Crystal & Symmetry & Method & Remark & Result \\
\hline
Fe2SeS & P-6m2 & DFT-r2SCAN & - & largest site-resolved magnetic moment 3.28 μ_B; spontaneous magnetization 0.00 T; absolute value of the spin polarization at E$_{F}$ 0.0 % \\
Fe2CoB & I-4 & DFT-r2SCAN & - & largest site-resolved magnetic moment 2.64 μ_B; spontaneous magnetization 1.92 T; absolute value of the spin polarization at E$_{F}$ 44 %; E(lowest non-FM order) − E(FM) 98 meV per magnetic atom \\
CuIn2TiO6 & P1 & r2SCAN+U & the magnetic order is undecided & largest site-resolved magnetic moment 0.68 μ_B; spontaneous magnetization 0.10 T; E(lowest non-FM order) − E(FM) 0.0 meV per magnetic atom \\
Fe$_{2}$RhSn & No. 216 & DFT-PBE & - & largest site-resolved magnetic moment 2.93 μ_B; spontaneous magnetization 1.04 T; absolute value of the spin polarization at E$_{F}$ 13 %; E(lowest non-FM order) − E(FM) 60 meV per magnetic atom \\
Mn3(BO3)2 & R32 & r2SCAN+U & - & largest site-resolved magnetic moment 4.28 μ_B; spontaneous magnetization 0.00 T; E(lowest non-FM order) − E(FM) -82 meV per magnetic atom \\
Rb$_{2}$Ba$_{2}$Ir$_{2}$O$_{9}$ & No. 164 & DFT-r2SCAN & - & largest site-resolved magnetic moment 0.95 μ_B; spontaneous magnetization 0.00 T; E(lowest non-FM order) − E(FM) -142 meV per magnetic atom \\
MnCoH$_{3}$ & No. 221 & DFT-r2SCAN & - & largest site-resolved magnetic moment 3.92 μ_B; spontaneous magnetization 0.00 T; absolute value of the spin polarization at E$_{F}$ 0.0 %; E(lowest non-FM order) − E(FM) -93 meV per magnetic atom \\
La$_{3}$CoN$_{5}$ & No. 140 & DFT-r2SCAN & - & largest site-resolved magnetic moment 0.44 μ_B; spontaneous magnetization 0.09 T; absolute value of the spin polarization at E$_{F}$ 79 %; E(lowest non-FM order) − E(FM) 7.9 meV per magnetic atom \\
Cu2MgO4 & Fd-3m & DFT-PBEsol & - & largest site-resolved magnetic moment 0.88 μ_B; spontaneous magnetization 0.00 T; E(lowest non-FM order) − E(FM) -25 meV per magnetic atom \\
MnRu$_{2}$S$_{6}$ & No. 58 & DFT-r2SCAN & - & largest site-resolved magnetic moment 1.24 μ_B; spontaneous magnetization 0.00 T; E(lowest non-FM order) − E(FM) -6.6 meV per magnetic atom \\
NaAgPb$_{2}$F$_{11}$ & No. 2 & DFT-r2SCAN & - & largest site-resolved magnetic moment 0.59 μ_B; spontaneous magnetization 0.00 T; E(lowest non-FM order) − E(FM) 0.0 meV per magnetic atom \\
Gd3GaC3 & Pmma & DFT-r2SCAN & - & largest site-resolved magnetic moment 6.94 μ_B; spontaneous magnetization 0.00 T; absolute value of the spin polarization at E$_{F}$ 0.0 %; E(lowest non-FM order) − E(FM) -6 meV per magnetic atom \\